Computed values

According to GGA-PBEsol, Al₂Se₅ (I4/m) (-2% uniaxial strain parallel to [100]) has a lowest optical phonon at the zone centre (negative if imaginary) of 97.87 cm⁻¹, a mean electronic relative permittivity of 10.60 and a long-wavelength refractive index (mean over directions) of 3.255. At the HSE level, YZrP₂ (C2/m) shows a density of states within about 0.4 eV of the Fermi level of 0.320 states/eV per atom.